Computed values

AgCuAl$_{2}$ [P3m1] was studied in SevenNet-0 (machine-learned potential), where its minimum optical phonon frequency ω$_{min}$ at the Γ point (imaginary modes negative) equals 65.88 1/cm.